First-principles data

With optB88-vdW//r2SCAN+rVV10, we obtain for the reaction HfCl4 → HfCl3* + Cl* (opening one of the surface's Si-O bonds) on a-SiO2 (F coverage: 4.1 nm⁻²) (1.45 nm² periodic slab model) (remark: r2SCAN+rVV10 missed its lab check on barriers; one patch of a glass that a learned potential made; the slab has a lower form) an activation barrier from the adsorbed state of 1.18 eV and a saddle-point energy relative to the isolated reactants of 0.47 eV.
Calculations on a surface Hf atom (bonded to 4 O and 2 F, and to O of the adsorbate; 1.0 Å below the adsorbate-free surface's top heavy atom) beside intact adsorbed MeOH on (001) facet of monoclinic-phase HfO2, fluorinated to 7.6 bridging F per nm² (adsorption density 0.95 nm⁻²) with r2SCAN ΔSCF on r2SCAN+rVV10 geometries (remark: its lab check passed, but had no case like this; one of several forms of this termination; the surface is metastable, as it has a lower form; its calibration, in a metal, may not carry over; less sure for a transition metal in a compound) yield a binding energy Eb of the hafnium 4f7/2 level with respect to the vacuum level of the surface without adsorbates (calibrated to one measured line) of 22.71 eV.
With transition-state theory on rev-vdW-DF2//r2SCAN+rVV10, we obtain for the reaction [C2H5O]* + MoF6 → F* + [C2H5O]MoF5 at a full inhibitor layer of ethanol (bound by EtOH + OH* → C2H5O* + H2O; 5.4 per nm²) on a-Al2O3 slab with 7.2 surface OH per nm² (supercell area 1.11 nm², p_gas = 10 Pa) (remark: not checked against measurements; a higher saddle may lie on the way; from a constrained structure, not a true saddle; one patch of a glass that a learned potential made; the slab has a lower form; with estimated vibrations) a common logarithm of the net per-site reaction rate in s⁻¹ at 250 °C, competition from other reactions ignored of -0.5, a common logarithm of the net per-site reaction rate in s⁻¹ at 400 °C, competition from other reactions ignored of -0.7 and a common logarithm of the net per-site reaction rate in s⁻¹ at 550 °C, competition from other reactions ignored of -0.7.
Calculations on Cu in an interstitial position (Cu_{i}) in B-Ta2O5 with DFT-HSE06 (remark: a lower state may be missing; this method missed its lab check on levels) yield a full width at half maximum of the emission band at room temperature for hole capture at charge +1 of 0.72 eV.
Calculations on an O atom (bonded to 1 In, 2 Ga and 1 Zn; to 1 In, 1 Ga and 1 Zn without the defect; 2.47 Å from the defect) at interstitial H (charge -1; as H on metal; nearest metals In at 1.8 Å, Ga at 2.1 Å, Ga at 2.6 Å, Ga at 2.8 Å and Ga at 2.8 Å) in a-InGaZnO4 (cooling rate 3 K/ps) with LAK on r2SCAN geometries (remark: such values missed their lab check; a learned potential made the glass; usually not the lowest form at this charge; includes a lasting rearrangement of the glass) yield a ¹⁷O C_Q of 1.67 MHz.
With DD-r2SCAN, we obtain for a substitutional Ag impurity (AgSi) in Si (μ_tot(q = +1) = 2 μB, μ_tot(q = 0) = 1 μB) (remark: the spin is unsure; such barriers missed their lab check, and real ones can be far lower) a Marcus barrier height for electron trapping at the defect with charge +1 of 2.22 eV and a Marcus barrier for valence-band hole capture by the 0 charge state of 0.11 eV.
With RPBE//rev-vdW-DF2, we obtain for the reaction Rh(MeCp)(chd)* → Rh(chd)* + (MeCp)* on Rh(111) (chd: 1,3-cyclohexadiene) (remark: the path may rise further; only an estimate, as no saddle converged; the reactant is unbound in this method, so this means little) an activation barrier relative to the adsorbed reactant of 0.43 eV.
Calculations on a free-standing (001) slab of tetragonal (P42/nmc) Hf0.5Zr0.5O2 with 6 cation layers (3.6 x 3.6 x 5.2 Å reference cell for hkl, interleaved Hf and Zr planes, top and bottom surfaces each with 1 HF adsorbed per 26 Å² cell) with r2SCAN+rVV10 (remark: not checked against measurements; the film left that phase as it relaxed, and what it became depends on the search) yield a mean bond distance from surface F to its 2 nearest-neighbor cations of 2.11 Å, an average Bader charge of surface F_2c of -0.75 e, a mean bond distance from surface O to its 2 nearest-neighbor cations of 1.99 Å, an average Bader charge of surface O_2c of -1.22 e, a mean bond distance from surface O to its 3 nearest-neighbor cations of 2.14 Å and an average Bader charge of surface O_3c of -1.34 e.
Calculations on N_O in amorphous In-Ga oxide (In:Ga = 1:5) (at an O position whose bonds measured 1.85 and 1.86 Å to Ga and 2.18 Å to In before the defect was introduced) with HSE06 (relaxed in HSE06) (remark: a learned potential made the glass; not checked against measurements, and a related check on crystals missed; one site in one model) yield an effective two-electron correlation energy (U_eff) of 0.04 eV.
Calculations on h-BN-like bulk Al0.75Sc0.25N (layers kept flat) with 12.5% of the cations replaced by Ca and 4.17% of the N atoms removed for charge compensation (no applied stress, one SQS realization with cell contents Al30Sc12Ca6N46) with HSE06 on r2SCAN+rVV10 geometries (remark: not checked against measurements; an electronic state is unsure) yield a valence band edge relative to the wurtzite VBM, with levels aligned at the anions of 0.80 eV and a LUMO level relative to the wurtzite phase's LUMO, aligned at the anions of -0.73 eV.
Calculations on V_O near the a-Al2O3/a-InGaZn4O7 interface (0.7 Å into the amorphous Al2O3 from interface 1, total charge +1, reaction: H in the O vacancy → the vacancy + H on a nearby anion) with r2SCAN + transition-state theory with a kT/h prefactor (remark: one path at one site in one model; not checked against measurements) yield a lg(kf/s⁻¹), ZPE-corrected, at 125 °C of -8.4 and a lg(kf/s⁻¹), ZPE-corrected, at 400 °C of 0.6.
Calculations on Si in an interstitial position (Si_{i}) in alpha-As2Se3 (under the most favourable growth conditions for the dopant, Δμ_Si = -1.05 eV relative to the elemental phase) with r2SCAN+rVV10 with HSE06 band edges (remark: a lower state may be missing; not checked against measurements) yield a defect formation energy of the +3 charge state for EF at the valence band edge of 0.92 eV, a defect formation energy of the +2 charge state for EF at the valence band edge of 0.24 eV, a defect formation energy of the +1 charge state for EF at the valence band edge of 1.04 eV, a defect formation energy of the 0 charge state for EF at the valence band edge of 1.79 eV and a formation energy with the Fermi level at midgap of 1.79 eV.
Calculations on the reaction [C2H3O2]* + Ru(EtCp)(NC4H4) → EtCp* + [C2H3O2]Ru(NC4H4)* (Ru(EtCp)(NC4H4) = (ethylcyclopentadienyl)(pyrrolyl)ruthenium) at a full inhibitor layer of acetic acid (bound by AcOH → C2H3O2* + ½ H2; 7.6 per nm²), less one molecule per cell, on Ru (0001), bare (supercell area 1.57 nm², p_gas = 10 Pa) with transition-state theory on rev-vdW-DF2//r2SCAN+rVV10 (remark: not checked against measurements; from a constrained structure, not a true saddle; the final products' energy is unknown; with estimated vibrations) yield a common logarithm of the net per-site reaction rate in s⁻¹ at 150 °C, competition from other reactions ignored of -56.5, a common logarithm of the net per-site reaction rate in s⁻¹ at 250 °C, competition from other reactions ignored of -45.9 and a common logarithm of the net per-site reaction rate in s⁻¹ at 350 °C, competition from other reactions ignored of -38.7.
With r2SCAN+rVV10, we obtain for the reaction Ti(NMe2)4 → Ti(NMe2)3* + NMe2* (dissociative adsorption) on bare Mo(110) facet (1.12 nm² simulation cell) a R(Ti-N) in the transition-state geometry, bond broken of 2.61 Å and a lower limit of the transition-state imaginary frequency of 70 cm⁻¹.
Calculations on a Hf atom (in C9H24HfN3; bonded to 3 N, and to Si of the surface) of the adsorbed product of the step Si-H* + Hf(NEtMe)4 → Si-Hf(NEtMe)3* + HNEtMe on H-terminated Si0.5Ge0.5(100)-(2×1) (one H per dimer atom) (adsorption density 0.82 nm⁻²) with PBEsol ΔSCF on r2SCAN+rVV10 geometries (remark: its lab check passed, but had no case like this; one random arrangement of the alloy; its calibration, in a metal, may not carry over; the product may have lower forms; less sure for a transition metal in a compound) yield a binding energy Eb of the hafnium 4f7/2 level with respect to the vacuum level of the surface without adsorbates (calibrated to one measured line) of 19.75 eV.
With optB88-vdW//rev-vdW-DF2, we obtain for SiH3I(a) → SiH3(a) + I(a) on the Si-terminated (111) face of TiSi2, Strukturbericht C54 (remark: not checked against measurements; a pose with a barely broken bond is lower) a surface reaction energy ΔE, each adsorbate in its own cell of -0.59 eV.